Simulation summary

When a (110)-oriented cubic hafnium aluminum oxide Hf6Al2O surface (space group Fm-3m) is calculated with r2SCAN meta-GGA, the work function is 3.45 eV.